optB86b-vdW gives delta′-dititanium nitride (001) (8.8 Å film) an E_vac − E_F of 3.76 eV. GGA-PBEsol gives AgCu2AuSn2 (100) (space group I4mm, #107) (6.2 Å film) an E_vac − E_F of 4.45 eV. LDA predicts that a (11-20) slab of Sc2Al (about 7 Å thick) has an E_vac − E_F of 3.99 eV. r²SCAN gives a (110) film of Ra (about 11 Å thick, with Ba for the outermost Ra) an E_vac − E_F of 2.38 eV. r²SCAN gives L12 ScIn3 (111) (5.1 Å film) an E_vac − E_F of 3.84 eV. r2SCAN+SOC predicts that Li4MgHg2Ge (11-20) (space group R3m, #160) (4.6 Å film) has an E_vac − E_F of 3.46 eV. revPBE gives the (100) surface of TiVGe2Si2 (space group C2) (8.3 Å film) an E_vac − E_F of 4.02 eV. GGA-PBEsol gives the (100) surface of CaCoNiAs2 (space group I-4m2) (6.0 Å film) an E_vac − E_F of 4.04 eV. LDA gives ordered Ge0.5Si0.5P (010) (space group Cm, #8) (5.2 Å film) an E_vac − E_F of 5.13 eV. GGA-PBE predicts that the (010) surface of TiMo (space group Cmmm) (11.7 Å film) has an E_vac − E_F of 4.56 eV. r²SCAN gives ReSTe (001) (space group F-43m, #216) (15.2 Å film) an E_vac − E_F of 4.81 eV. r²SCAN gives the (110) surface of TiRu2Cu (space group P4/mmm) (8.7 Å film) an E_vac − E_F of 4.50 eV. GGA-PBE gives the (100) surface of Hf3CN2 (space group C2/m) (4.9 Å film) an E_vac − E_F of 3.76 eV. GGA-PBEsol predicts that the (11-20) surface of MoP (space group P-6m2) (9.6 Å film) has an E_vac − E_F of 4.58 eV. GGA-PBEsol predicts that a (110) slab of LaCu2In (about 7 Å thick, with Sc for the outermost In) has an E_vac − E_F of 3.00 eV. GGA-PBE predicts that a (001) slab of nickel germanide (about 9 Å thick) has an E_vac − E_F of 4.48 eV. LDA gives a 2D sheet of yttrium monochloride (space group R-3m, #166) (3 layers) an E_vac − E_F of 5.05 eV. LDA gives PdMg3 (111) (space group Pm-3m, #221) (12.0 Å film) an E_vac − E_F of 3.76 eV. GGA-PBEsol gives TiTaC (110) (space group Imma, #74) (4.3 Å film) an E_vac − E_F of 4.14 eV. GGA-PBE gives the (100) surface of Pd2GeSi (space group Pmma) (7.3 Å film) an E_vac − E_F of 4.75 eV. PBE+D3(BJ) predicts that a 2D sheet of 1T-Nb2CS2 (2 layers) has an E_vac − E_F of 5.58 eV. LDA gives a (001) slab of PdAu2 (about 12 Å thick, with Ag for the outermost Au) an E_vac − E_F of 4.82 eV. vdW-DF-cx gives the (11-20) surface of HfZrN2 (space group P-6m2) (6.3 Å film) an E_vac − E_F of 3.26 eV. r2SCAN+SOC predicts that a 2D sheet of TlGaTeS (space group R3m, #160) (2 layers) (remark: doubtful) has an E_vac − E_F of 4.48 eV. GGA-PBEsol predicts that CrB-type strontium monosilicide (001) (10.1 Å film) has an E_vac − E_F of 2.98 eV. GGA-PBEsol gives the (100) surface of PtNiSi2 (space group Pmn21) (3.5 Å film) an E_vac − E_F of 4.72 eV. GGA-PBEsol gives a (110) slab of cobalt (about 9 Å thick) an E_vac − E_F of 4.55 eV. GGA-PBE gives a (001) slab of TiRuGe (about 12 Å thick (on the ordered crystal's own axes), with Si for the outermost Ti) an E_vac − E_F of 4.95 eV. LDA gives Ti3Ag (0001) (space group P63/mmc, #194) (4.8 Å film) an E_vac − E_F of 4.43 eV. GGA-PBEsol gives alpha-diniobium carbide (100) (space group Pnma, #62) (10.9 Å film) an E_vac − E_F of 3.37 eV. r²SCAN gives a Pb(Sb) center (site 2 of 2) in a sheet of GST124 (12.5% Pb) (remark: doubtful) an E_vac − E_F of 4.97 eV. optB86b-vdW gives ruthenium (110) (space group Fm-3m, #225) (6.7 Å film) an E_vac − E_F of 4.59 eV. In experiments on Ru (P63/mmc), the work function is 4.5 eV.